First-principles data

1. Sc3Zr2Co2 (C2/m): DFT-r2SCAN formation energy -0.17 eV per atom